an extra Ru atom in fluorosilicate glass (SiOF) with 7% F, charge 0, mean over cells by PBEsol on r²SCAN geometries (remark: not checked against measurements; the glass is a bond-switching model) → effective migration barrier over 10 Å, measured from the lowest site 1.47 eV
CH2C(C)O adsorbed on Mo(111) by optB88-vdW//rev-vdW-DF2 (remark: the same calculation in rev-vdW-DF2 missed its lab check) → formation energy taking CH$_4$(g), H$_2$O(g) and H$_2$(g) as reference states 1.78 eV